Computed values

We ran ωB97X-D3(BJ) on gaseous BCl(OMe) (name: chloro(methoxo)boron) and found that its ZPE correction is 1.265 eV, its lowest vibrational frequency in the harmonic approximation is 87 1/cm and its highest normal-mode frequency (harmonic) is 3166 1/cm.

When gaseous SiI(OMe)3 (name: iodotrimethoxysilane) is calculated with ωB97X-D3(BJ), the ZPE correction is 3.563 eV.

We ran ωB97X-D3(BJ) on gaseous PdCp(allyl) (name: (allyl)(cyclopentadienyl)palladium) and found that its ZPE correction is 4.233 eV.

We ran ωB97X-D3(BJ) on gaseous Mg(tBu)Cl⁻ (doublet, anion of: (tert-butyl)chloromagnesium) and found that its ZPE correction is 3.272 eV.

We ran ωB97X-D3(BJ) on gaseous MoCl3(PMe3) (name: trichloro(trimethylphosphine)molybdenum) (remark: a ground state's spin is unsure) and found that its ZPE correction is 3.246 eV.

We ran ωB97X-D3(BJ) on gaseous RhO⁻ (triplet, anion of: rhodium monoxide) and found that its ZPE correction is 0.052 eV and its harmonic vibrational wavenumber is 834 1/cm.

We ran ωB97X-D3(BJ) on gaseous AlClI⁻ (singlet, anion of: chloroiodoaluminium) and found that its ZPE correction is 0.045 eV.

We ran ωB97X-D3(BJ) on gaseous PdBr2 (name: palladium dibromide) and found that its ZPE correction is 0.042 eV.

When gaseous InH2 (name: indium dihydride) is calculated with ωB97X-D3(BJ), the ZPE correction is 0.251 eV.

We ran ωB97X-D3(BJ) on gaseous NbO(OH)⁻ (quartet, anion of: hydroxooxoniobium) (remark: a ground state's spin is unsure) and found that its ZPE correction is 0.391 eV.

When gaseous CHFCl⁻ (singlet, anion of: chlorofluoromethyl radical) is calculated with ωB97X-D3(BJ), the ZPE correction is 0.430 eV.

We ran ωB97X-D3(BJ) on gaseous AgI (name: silver monoiodide) and found that its ZPE correction is 0.013 eV and its harmonic vibrational wavenumber is 217 1/cm.

When gaseous TaCl4(SMe)⁺ (doublet, cation of: tetrachloro(methanethiolato)tantalum) is calculated with ωB97X-D3(BJ), the ZPE correction is 1.202 eV.

When gaseous La(OH)2⁺ (singlet, cation of: dihydroxolanthanum) is calculated with ωB97X-D3(BJ), the ZPE correction is 0.691 eV, the lowest vibrational frequency in the harmonic approximation is 128 1/cm and the highest normal-mode frequency (harmonic) is 3926 1/cm.

When gaseous MnCpF⁻ (septet, anion of: (cyclopentadienyl)fluoromanganese) is calculated with ωB97X-D3(BJ) (remark: a ground state's spin is unsure; the ion may have a lower form), the ZPE correction is 2.273 eV.

We ran ωB97X-D3(BJ) on gaseous GaMe(OMe) (name: methoxo(methyl)gallium) and found that its ZPE correction is 2.094 eV.